Simulation summary

1. 5-atom Ni cluster on the bare TiN(100) surface, lowest-energy 2D structure, lying flat: r2SCAN+rVV10 smallest Ni-Ni separation within the cluster 2.35 Å, shortest distance to a surface N atom 1.78 Å, Σq_Bader over the cluster atoms -0.46 e, net spin magnetization of the cluster by Hirshfeld partitioning 1.6 Bohr magnetons, adhesion energy of the cluster to the support, without cluster relaxation energy (positive = attractive) 9.29 eV